First-principles data

DD-RSH-CAM run on WSe2 (P-6m2), +1.5% biaxial strain in the (0001) plane finished: calculated electronic band gap = 1.6 eV [experiment: WSe2 (phase not stated): band gap = 1.2 eV (indirect, bulk, p-type)]